DFT results

We ran r2SCAN+rVV10//rev-vdW-DF2 on Si3H8 adsorbed on Si-terminated Mo3Si(110) precovered with 7.4 Br per nm² (simulation cell of 1.35 nm² in the surface plane) (remark: a rough estimate, and no saddle) and found that its penetration energy of the molecule through the preadsorbed layer vs. gas phase is 0.79 eV.